First-principles data

transition-state theory on r2SCAN+rVV10 gives the reaction PH3 → PH2* + H* (with the H going to the surface's O) on amorphous HfO2 with 6.7 OH per nm² (1.19 nm² cell, gas at 10 Pa) (remark: this method missed its lab check on sticking probabilities; one patch of a glass that a learned potential made; other bonds change too; the product can fall back, so it assumes a further step that takes 1 s) a log10 of the net rate per site in s⁻¹, ignoring competing reactions (150 °C) of -13.1, a log10 of the net rate per site in s⁻¹, ignoring competing reactions (250 °C) of -12.9, a log10 of the net rate per site in s⁻¹, ignoring competing reactions (350 °C) of -12.7 and a log10 of the net rate per site in s⁻¹, ignoring competing reactions (450 °C) of -12.6.